Simulation summary

When Ge1 S4 Zn2 (I-42m) is calculated with DFT-r2SCAN, the mean atomic volume is 21 Å^3/atom.